DFT results

Compound; Symmetry; System; Functional; Remark; Result
interstitial Li atom in fluorinated silicate glass (SiOF) containing 7% F; -; in charge state +1, mean value across supercells; r2SCAN; the glass is a bond-switching model; "Bader charge of Li (at the transition state of migration) 0.92 e; net spin moment (at the transition state of migration) 0 μB; distance from Li to its nearest atom (at the transition state of migration) 1.92 Å; strain energy of the glass (at the transition state of migration) 0.61 eV"
gaseous Al(SiH3); -; name: (silyl)aluminium; ωB97M-V//ωB97X-D3(BJ); not checked against measurements; "vertical ionization energy 7.58 eV; adiabatic ionization energy 7.34 eV; vertical electron affinity 0.47 eV; adiabatic electron affinity 0.57 eV; anion vertical detachment energy 0.60 eV"
gas-phase dissociation NbCl4(NHMe)⁺ → NbCl3(NHMe) + Cl⁺; -; -; ωB97M-V//ωB97X-D3(BJ); "not checked against measurements; the ion is at best metastable"; dissociation energy at 0 K 7.09 eV
abstraction Pt(CH3)2(CO)2(g) + H(g) → Pt(CH2)(CH3)(CO)2(g) + H2(g); -; -; transition-state theory with Eckart tunneling on ωB97M-V//ωB97X-D3(BJ); not checked against measurements; "log10 of the reaction probability per collision (100 °C, high-pressure limit) -6.1; log10 of the reaction probability per collision (200 °C, high-pressure limit) -5.3; log10 of the reaction probability per collision (300 °C, high-pressure limit) -4.8; log10 of the reaction probability per collision (400 °C, high-pressure limit) -4.4"
β-silicon nitride; No. 176; Re replacing Si (Re(Si)), overall spin moment 1 μB when the defect charge is -2, 0 μB when it is -3; DD-r2SCAN; "one charge is never the lowest (negative U); such values missed their lab check"; "relaxation energy (charge -2, from the geometry of charge -3) 0.86 eV; Huang Rhys factor (charge -2, from the geometry of charge -3) 20; effective phonon energy (charge -2, along the -2/-3 configuration coordinate) 35 meV; relaxation energy (charge -3, from the geometry of charge -2) 0.85 eV; Huang Rhys factor (charge -3, from the geometry of charge -2) 20; effective phonon energy (charge -3, along the -2/-3 configuration coordinate) 35 meV"
amorphous indium zinc oxide with an atomic In:Zn ratio of 2:1; -; "O atom (bonded to 4 In; 3.73 Å from the defect) at interstitial H (charge +1; as a hydroxyl; nearest metals In at 2.4 Å, In at 2.7 Å, In at 2.8 Å, In at 2.9 Å and In at 3.3 Å)"; r2SCAN; "not checked against measurements; a learned potential made the glass; without the cell's charged background, about 0.2 eV higher per unit of positive charge; with the core hole its sign may differ"; "initial-state O 1s binding-energy shift (relative to its element's mean in the defect-free film) 0.01 eV; initial-state O 1s binding-energy shift (relative to the same atom without the defect) 0.29 eV"
bare Mo(110); -; "reaction C2H5O* + H2O → EtOH + OH* at a full inhibitor layer of ethanol (bound by EtOH → C2H5O* + ½ H2; 5.9 per nm²), 1.54 nm² cell, gas at 10 Pa"; transition-state theory on r2SCAN+rVV10; "this method missed its lab check on layers' densities and losses; a barrierless path may exist; includes a rearrangement of the surface; the reference surface relaxed to a lower form"; "Arrhenius activation energy of the reaction from the adsorbed state (250 °C) 0.01 eV; log10 of the prefactor of the reaction from the adsorbed state in s⁻¹ (250 °C) 12.9; log10 of the rate constant of the reaction from the adsorbed state in s⁻¹ (250 °C) 12.8"
H2Se adsorbed on Si(100)-(2×1), with one H on each dimer atom; -; coverage 0.85 per nm², intact; r2SCAN+rVV10; -; "shortest nonbonded distance from adsorbate Se to surface H 3.00 Å; largest change in Se-H bond length on adsorption 0.003 Å"
substitutional W on the Cu site in amorphous Cu50Ta50; -; averaged over the different sites; r2SCAN; "not checked against measurements; a learned potential made the glass; only 2 sites gave a value"; substitution energy (against bulk W and bulk Cu) 0.72 eV
zinc-blende AlP; F-43m; interstitial Ti; r2SCAN with HSE06 band edges; "a lower state may be missing; less sure for a partly filled d or f shell; a charge may not be stable; an unsure finite-size correction"; "transition level above valence band (+4/+3) 0.14 eV; transition level below conduction band (+4/+3) 2.14 eV"
H2S on bare NiSi(010), Miller indices referred to the Pnma cell with b as the short axis; -; molecularly adsorbed at 0.89 per nm²; RPBE; "not checked against measurements; the thin slab distorts; the surface is metastable, as it has a lower form; at best metastable, as a reacted form is lower in r2SCAN+rVV10; a bond of the surface opens"; adsorption energy (negative if bound) -0.41 eV
gas-phase protolysis Mo(CH2CHCH2)Cp(CO)2 + HCl → MoCpCl(CO)2 + CH3CHCH2; -; -; transition-state theory with Eckart tunneling on ωB97M-V//ωB97X-D3(BJ); this method missed its lab check on rates; "log10 of the rate constant in cm³ molecule⁻¹ s⁻¹ (100 °C, high-pressure limit) -25.3; log10 of the rate constant in cm³ molecule⁻¹ s⁻¹ (200 °C, high-pressure limit) -22.8; log10 of the rate constant in cm³ molecule⁻¹ s⁻¹ (300 °C, high-pressure limit) -21.1; log10 of the rate constant in cm³ molecule⁻¹ s⁻¹ (400 °C, high-pressure limit) -19.9"